Compound & Space group & Method & Shear modulus [GPa] & Modulus of elasticity [GPa] \\
\hline
ScRh$_{4}$Si$_{2}$ & P4$_{2}$/mnm, #136 & GGA-PBEsol & 62 & 170 \\
tapiolite FeTa$_{2}$O$_{6}$ & - & r²SCAN & 88 & 231 \\